{"formula": "Ta₂Mo₄Co₇", "sg": "R3m", "xc": "DFT (PBEsol)", "E_form [eV per atom]": -0.16}
{"formula": "ordered PbTi₀.₅Zr₀.₅O₃", "sg": "Amm2", "xc": "DFT (PBEsol)", "average volume per atom [Å³ per atom]": 13.5}
{"formula": "ordered InGa₀.₅Al₀.₅O₃", "sg": "Cm", "xc": "HSE06@PBE", "theoretical band-gap energy [eV]": 3.03}
{"formula": "Ag₃Al₅", "sg": "Amm2", "case": "+0.75% uniaxial strain parallel to [001]", "xc": "EAM (force field)", "strain energy Es [meV per atom]": 0.230, "axial stress under uniaxial loading (tensile positive) [GPa]": 0.570}
{"formula": "Rb₂InCuCl₆", "sg": "Fm3̄m", "case": "(001) in-plane biaxial strain of +1.2%", "xc": "DFT (PBEsol)", "strain energy Es [meV per atom]": -0.083, "mean in-plane stress σ∥ (positive = tensile) [GPa]": 0.135}
{"formula": "ordered In₀.₅Ga₀.₅N", "sg": "P3m1", "case": "+2.4% uniaxial strain parallel to [0001]", "xc": "GFN1-xTB (tight binding)", "strain energy Es [meV per atom]": 3.526, "axial stress under uniaxial loading (tensile positive) [GPa]": 3.191}
{"formula": "MnFeGe", "sg": "P63/mmc", "case": "+6.75% shear strain between [1-100] and [0001]", "xc": "DFT (PBEsol)", "net spin moment [μB/atom]": 0.91}
{"formula": "InGa2N3", "sg": "P63mc", "xc": "r2SCAN+D3(BJ)-ATM", "theoretical minimum direct band gap [eV]": 0.966}
{"formula": "NaLi₂CuTiSe₄", "sg": "P4̄2m", "case": "(001) in-plane biaxial strain of -3%", "xc": "GLLB-SC", "remark": "doubtful", "electron effective mass m* [m0]": 1.35}
{"formula": "ordered Ga₀.₆₂₅Sc₀.₃₇₅N", "sg": "P3m1", "xc": "PET-OMat-S (machine-learned potential)", "bulk modulus B0 [GPa]": 149}
{"formula": "Ba2BiTaO6", "sg": "R-3", "case": "-2% biaxial strain in the (0001) plane", "xc": "PET-MAD-S 1.6 (machine-learned potential)", "average volume per atom [Å³ per atom]": 15.5}
{"formula": "ordered SnS₁.₈Se₀.₂", "case": "two-dimensional (2D) nanosheet", "xc": "r2SCAN meta-GGA", "theoretical band-gap energy [eV]": 1.50}